WPd2Ag in P4/mmm, at 16 GPa by DFT-PBEsol → mass density 14.48 g/cm³, mean nearest-neighbour distance 2.679 Å, mean distance d_avg of the 12 nearest atoms from the W site 2.782 Å
cubic Sr4In6O12S in I-43m, #217 by DFT-r2SCAN → mass density 4.070 g/cm³, mean nearest-neighbour distance 2.152 Å, length of lattice vector a 10.10 Å, mean distance d_avg of the 4 nearest atoms from the In site 2.053 Å
Bi2AsSe2 in C2/m by r2SCAN+D3(BJ) → mass density 7.796 g/cm³, mean nearest-neighbour distance 2.660 Å, length of lattice vector a 11.11 Å, unit-cell parameter b 4.137 Å, unit-cell parameter c 13.07 Å, lattice parameter β (conventional cell) 112.7 deg
Rb2Au6SnGe in R3m by DFT-r2SCAN → mass density 9.750 g/cm³, mean nearest-neighbour distance 2.764 Å, length of lattice vector a 7.024 Å, unit-cell parameter c 18.47 Å, mean distance d_avg of the 6 nearest atoms from the Ge site 2.580 Å
Zr3TaSe8 in C2/m by r2SCAN+rVV10 → mass density 5.964 g/cm³, mean nearest-neighbour distance 2.636 Å
monoclinic C4H21NO6 in P2_1/m, #11 by r2SCAN+D3(BJ) → mass density 1.223 g/cm³, mean nearest-neighbour distance 1.029 Å, lattice parameter β (conventional cell) 103.3 deg, shortest O nearest-neighbour distance 0.981 Å, maximum first-shell O–neighbour separation r_max 1.026 Å
Cs2AuBi in Cmcm by DFT-r2SCAN → mass density 6.239 g/cm³, mean nearest-neighbour distance 3.208 Å, length of lattice vector a 11.93 Å, unit-cell parameter b 8.014 Å, unit-cell parameter c 7.479 Å, mean distance d_avg of the 2 nearest atoms from the Bi site 2.750 Å
rhombohedral SrCO3 in R32, #155 by DFT-HSE06 → mass density 3.353 g/cm³, mean nearest-neighbour distance 1.535 Å, length of lattice vector a 5.165 Å, unit-cell parameter c 9.493 Å, mean distance d_avg of the 6 nearest atoms from the Sr site 2.531 Å [experiment: SrCO3 (strontianite, Pnma): density 3.78 g/cm³ (from specific gravity)]
Ag4Pt4Bi in I4/mmm by DFT-r2SCAN → mass density 15.21 g/cm³, mean nearest-neighbour distance 2.785 Å, length of lattice vector a 8.585 Å, unit-cell parameter c 4.208 Å, mean distance d_avg of the 12 nearest atoms from the Pt site 2.875 Å
rhombohedral MgCr3VSe8 in R3m, #160 by DFT-r2SCAN → mass density 5.048 g/cm³, mean nearest-neighbour distance 2.464 Å, length of lattice vector a 7.459 Å, unit-cell parameter c 17.67 Å, mean distance between the Se site and its first-shell neighbors 2.532 Å
tetragonal ordered SnS0.8Se0.2 in I4/m, #87 by DFT-PBEsol → mass density 5.479 g/cm³, mean nearest-neighbour distance 2.858 Å, length of lattice vector a 9.156 Å, unit-cell parameter c 5.790 Å, mean distance d_avg of the 6 nearest atoms from the Sn site 2.896 Å
rhombohedral HfV2CrC4 in R3m, #160 by DFT-PBEsol → mass density 8.356 g/cm³, mean nearest-neighbour distance 2.092 Å, length of lattice vector a 3.006 Å, unit-cell parameter c 28.98 Å, mean distance d_avg of the 6 nearest atoms from the Hf site 2.232 Å
μ-phase Ta7Fe6 by DFT-PBEsol → mass density 14.48 g/cm³, mean nearest-neighbour distance 2.541 Å, length of lattice vector a 4.890 Å, unit-cell parameter c 26.61 Å, mean distance d_avg of the 12 nearest atoms from the Fe site 2.658 Å
Mo6RhPd in Pm-3 by DFT-r2SCAN → mass density 10.66 g/cm³, mean nearest-neighbour distance 2.543 Å, length of lattice vector a 4.964 Å, mean distance d_avg of the 14 nearest atoms from the Mo site 2.884 Å
tetragonal K2BaTa2O7 in I4/mmm, #139 by DFT-HSE06 → mass density 6.473 g/cm³, mean nearest-neighbour distance 2.157 Å, length of lattice vector a 4.007 Å, unit-cell parameter c 22.03 Å, mean distance d_avg of the 12 nearest atoms from the Ba site 2.833 Å
CdLa2MnO6 in R-3 by DFT-PBEsol → mass density 7.088 g/cm³, mean nearest-neighbour distance 2.023 Å, length of lattice vector a 5.755 Å, unit-cell parameter c 13.26 Å, mean distance d_avg of the 6 nearest atoms from the Cd site 2.237 Å